formula & space group & functional & remark & average electron effective mass [m_e] \\
\hline
CdAlSbSe & R3m & PBEsol & - & 0.07 \\
Mg₂TiGeO₆ & R3 & TASK & - & 2.00 \\
LiSr2O6I & R-3 & PBEsol & - & 0.70 \\
CsCdAs & P4/nmm & r2SCAN & - & 0.23 \\
ScMg3AlO6 & R3m & GAM & - & 0.45 \\
Ba₂SrZnS₄ & Cmmm & r2SCAN & - & 0.27 \\
LiVCoAl & F4̄3m & vdW-DF-cx & doubtful: the gap is so narrow that the bands may be inverted & 0.49 \\
bismuth orthoniobate & Cmc2₁ & LDA & - & 0.65 \\
ZnPtO₃ & R3c & TASK & - & 1.01 \\
Cs₂HfSe₃ & Cmcm & TASK & doubtful & 0.68 \\
Te₂O₂I₇Br & P1 & r2SCAN+rVV10 & doubtful & 0.49 \\
RbBaHgBi & F-43m & MN15-L & - & 0.19 \\
CdHg3Te2Se2 & C2 & HISS & - & 0.04 \\
Mg3SnTe4 & I-42m & HSE06 & doubtful & 0.52 \\
Al₅PSb₄ & R3m & LDA & - & 0.15 \\
CuAgAl₂Se₄ & I4̄ & PBEsol & - & 0.11 \\